Computed values

* N on O's site in amorphous In-Ga oxide (In:Ga = 1:2), at an O site originally bonded to Ga at 1.90 Å, Ga at 1.90 Å, Ga at 1.97 Å, In at 2.54 Å: HSE06 (relaxed in HSE06) (remark: a learned potential made the glass; not checked against measurements, and a related check on crystals missed; the RPA puts such levels lower in energy; one site in one model) charge-state transition level (+/-) under the CBM 1.50 eV
* wurtzite AlN (space group P63mc), B on N's site, charge +4, B relaxed off the site, like an interstitial beside a vacancy: r2SCAN B–Al distance (4th nearest Al among the neighbors of B and of its original site) 3.08 Å, k_stretch(B–Al) for the 4th closest Al to B among those adjacent to it or to its initial site 0.0 eV/Å², B–Al distance (5th nearest Al among the neighbors of B and of its original site) 4.08 Å, k_stretch(B–Al) for the 5th closest Al to B among those adjacent to it or to its initial site 1.6 eV/Å²
* reaction Ir(cod)Cp(g) + 35/4 CH3OH(g) → Ir(s) + 35/4 CO(g) + 13 CH4(g), cod: 1,5-cyclooctadiene: r2SCAN+rVV10//rev-vdW-DF2 (remark: this method missed its lab check, putting depositions too far uphill) electronic contribution to the reaction energy -0.37 eV, Δ_rG at 200 °C, p_i = 1 bar for every gas -9.91 eV, Δ_rG at 300 °C, p_i = 1 bar for every gas -11.61 eV, Δ_rG at 400 °C, p_i = 1 bar for every gas -13.30 eV
* C2/TiSi(210) adsorption system (Si-terminated surface, crystal axes chosen so that b < c < a): RPBE//rev-vdW-DF2 (remark: the same calculation in rev-vdW-DF2 missed its lab check) formation energy relative to CH4(g) and H2(g) 4.18 eV